Calculated properties

Compound; Space group; Case; Method; Remark; Substitution energy E_sub [eV]
delafossite InAgO2; -; Al at the Ag position, 1 in every 16 substituted; DFT-r2SCAN; doubtful; -1.40
Zr2N2Te; P-3m1; Nb substituting for Zr, 1 in 12; PET-OMAD-S (machine-learned potential); -; 1.92